Computed values

Crystal & Symmetry & Theory & Density of states within about 0.2 eV of the Fermi level [states/eV per atom] & Mean Fermi velocity [10⁵ m/s] \\
\hline
CuBe & Pm-3m, cubic & DFT-PBEsol & 0.244 & 11.18 \\